Formula; System; Functional; Length of the newly formed Si-O bond in the product [angstrom]
α-quartz SiO2(0001) with 9.7 geminal silanols per nm²; reaction O-H* + SiMe3(NMe2) → O-SiMe3* + HNMe2 (first ligand exchange), A = 1.44 nm² per surface cell; r2SCAN+rVV10; 1.68